rhombohedral AlCSiZr (R3m) was studied in DFT (PBEsol) (remark: doubtful: it includes the strain energy of another functional's geometry), where its formation energy equals -0.29 eV per atom.

Within DFT (PBE), orthorhombic Pd3Sn (Pmmn) is found to have a formation energy of -0.41 eV per atom.

Within DFT (PBE), cubic Au4InSb (F-43m) is found to have a formation energy of -0.01 eV per atom.

Within DFT-LDA, zinc blende Si0.5Sn0.5 (remark: doubtful: it includes the strain energy of another functional's geometry) is found to have a formation energy of 0.15 eV per atom.

Within DFT (PBEsol), CSi2O6 (C222) is found to have a formation energy of -2.16 eV per atom.

thiospinel Co2NiS4 was studied in MACE-MPA-0 (machine-learned potential), where its formation energy equals -0.46 eV per atom.

Sn2SSeTe2 (P3m1) was studied in PET-OMAD-S (machine-learned potential) (remark: doubtful: it includes the strain energy of another functional's geometry), where its formation energy equals -0.14 eV per atom.

Within MACE-MPA-0 (machine-learned potential), tetragonal AlCoFe2 (P4/mmm) (remark: doubtful: it relaxed to a cell whose proportions differ from the given one's by over 8%) is found to have a formation energy of -0.13 eV per atom.